crystal, space group, method, density [g/cm^3], cohesive energy per atom [eV/atom]
CdSb2Te4, R-3m, r2SCAN+rVV10, 6.54, 2.64